First-principles data

compound, space group, case, method, result
Sc3Ru2Ir, No. 123, "neutral iridium-on-scandium antisite (next to 8 Ru), 24 atoms per supercell", r2SCAN, D(E) averaged from about 0.4 eV below to about 0.4 eV above EF 0.524 states/eV per atom
MnPd14Ga, P4/mmm, "neutral Pd vacancy (site 4 of 5), 32-atom cell", PBEsol, D(E) averaged from about 0.4 eV below to about 0.4 eV above EF 1.178 states/eV per atom; spin polarization near the Fermi level 5.54 %; maximum site-projected spin moment 3.910 Bohr magnetons
Sr2Ag2PBi, No. 156, -, r2SCAN, D(E) averaged from about 0.4 eV below to about 0.4 eV above EF 0.078 states/eV per atom
K2ScRuO6, No. 225, "neutral scandium-on-potassium antisite, 40 atoms per supercell", PBEsol, D(E) averaged from about 0.4 eV below to about 0.4 eV above EF 0.443 states/eV per atom